DFT results

1. bare Mo(110), ordered monolayer of the phosphonic acid C4H11O3P (R-PO(OH)2 → RPO3H* + ½ H2, R = butyl), 4.77 molecules per nm², 1 per cell: optB88-vdW on rev-vdW-DF2 geometries (remark: not checked against measurements) reaction energy per molecule relative to the uncoated surface and gas-phase molecules (negative = favorable) -3.33 eV
2. unmodified copper (111), ordered monolayer of the carboxylic acid C3H6O2 (R-COOH → RCOO* + ½ H2, R = ethyl), 4.55 molecules/nm², 1 per cell: r2SCAN+rVV10 on rev-vdW-DF2 geometries (remark: not checked against measurements) reaction energy per molecule relative to the uncoated surface and gas-phase molecules (negative = favorable) -0.95 eV, work function of the bare surface 4.94 eV
3. unmodified ruthenium (0001), ordered monolayer of the phosphonic acid C11H25O3P (R-PO(OH)2 → RPO3H* + ½ H2, R = undecyl), 3.97 molecules/nm², 1 per cell: optB88-vdW on rev-vdW-DF2 geometries (remark: not checked against measurements) reaction energy per molecule relative to the uncoated surface and gas-phase molecules (negative = favorable) -3.32 eV
4. HfO2(-111) (monoclinic, clean surface), ordered monolayer of the thiol C6HF5S (R-SH → RS* + H*, R = pentafluorophenyl, H* on a surface anion), 3.44 molecules/nm², 3 per cell: rev-vdW-DF2 (remark: not checked against measurements) reaction energy per molecule relative to the uncoated surface and gas-phase molecules (negative = favorable) -1.59 eV, area-normalized reaction energy with respect to the uncoated substrate and the vapor (negative values favorable) -5.5 eV/nm²
5. bare α-Al2O3(0001), ordered monolayer of the alcohol C18H38O (R-OH → RO* + H*, R = octadecyl, H* on a surface anion), 5.11 molecules per nm², 1 per cell: r2SCAN+rVV10 on rev-vdW-DF2 geometries (remark: not checked against measurements) reaction energy per molecule relative to the uncoated surface and gas-phase molecules (negative = favorable) -3.07 eV
6. unmodified tungsten (110), ordered monolayer of the alcohol C18H38O (R-OH → RO* + ½ H2, R = octadecyl), 3.54 molecules/nm², 1 per cell: r2SCAN+rVV10 on rev-vdW-DF2 geometries (remark: not checked against measurements) reaction energy per molecule relative to the uncoated surface and gas-phase molecules (negative = favorable) -3.23 eV, work function of the bare surface 5.02 eV
7. pristine Cu2O(111), ordered monolayer of the phosphonic acid C4H11O3P (R-PO(OH)2 → RPO3H* + H*, R = butyl, H* on a surface anion), 4.84 molecules/nm², 3 per cell: BEEF-vdW on rev-vdW-DF2 geometries (remark: not checked against measurements; a non-stoichiometric surface may be more stable; not every molecule is bonded to the surface; protons moved, so the layer isn't quite the equation's product; includes a rearrangement of the surface) reaction energy per molecule relative to the uncoated surface and gas-phase molecules (negative = favorable) -1.78 eV
8. pristine (101) face of TiO2 in the anatase structure, ordered monolayer of the thiol C12H26S (R-SH → RS* + H*, R = dodecyl, H* on a surface anion), 3.45 molecules/nm², 2 per cell: BEEF-vdW on rev-vdW-DF2 geometries (remark: not checked against measurements; protons moved, so the layer isn't quite the equation's product) reaction energy per molecule relative to the uncoated surface and gas-phase molecules (negative = favorable) -1.26 eV